When Cu₂HgSiSe₄ (I-42m) is calculated with LDA (remark: without LO-TO splitting), the ω_max(Γ) is 408 cm^-1.
When L21 NbRu₂Al (+1.5% biaxial strain in the (001) plane, other dimensions held) is calculated with rev-vdW-DF2 (remark: without LO-TO splitting), the ω_max(Γ) is 290 cm^-1.
When InGaAl₄N₃P₃ (Cm) (+1.5% uniaxial strain along [100]) is calculated with r²SCAN (remark: without LO-TO splitting), the ω_max(Γ) is 697 cm^-1.
We ran HSE03 on LaZnPO (R-3m) (remark: without LO-TO splitting) and found that its ω_max(Γ) is 426 cm^-1.
When CdAlPSe (R3m) is calculated with PBEsol (remark: without LO-TO splitting), the ω_max(Γ) is 406 cm^-1.
We ran LDA on MnAl (Pm-3m) (+1.6% biaxial strain in the (110) plane) (remark: without LO-TO splitting) and found that its ω_max(Γ) is 359 cm^-1.
When Cd2Pb2SSe2Te (Amm2) is calculated with PET-OMat-S (machine-learned potential) (remark: without LO-TO splitting), the ω_max(Γ) is 215 cm^-1.
When Pb5S4Te (R-3m) (+2% biaxial strain in the (11-20) plane) is calculated with HSE06 (remark: without LO-TO splitting), the ω_max(Γ) is 227 cm^-1.
When Li₃PSe₃S (Cm) is calculated with HSE06 (remark: without LO-TO splitting), the ω_max(Γ) is 527 cm^-1.
When niobium diphosphide (NbP₂) (C2/m) (+1.2% uniaxial strain along [010]) is calculated with r²SCAN (remark: without LO-TO splitting), the ω_max(Γ) is 441 cm^-1.
We ran PBEsol on CsRbTe (P4/nmm) (remark: without LO-TO splitting) and found that its ω_max(Γ) is 82 cm^-1.
We ran PBEsol on Nb₃Rh₂Pt (P4/mmm) (remark: without LO-TO splitting) and found that its ω_max(Γ) is 222 cm^-1.